First-principles data

Within rev-vdW-DF2, the reaction Ru(cyclo[C(CH(CH3)2)CHCHC(CH2)CHCH])(chd)* → Ru(chd)* + cyclo[C(CH(CH3)2)CHCHC(CH2)CHCH]* on Ru(0001) (chd: 1,3-cyclohexadiene) is found to have a Ru-C distance in the transition state (breaking bond) of 2.62 Å, a magnitude of the transition state's imaginary frequency (rigid slab) of 47 cm-1, a net Bader charge on the adsorbate in the transition state of -0.42 e and a zero-point correction to the forward barrier of 0.06 eV.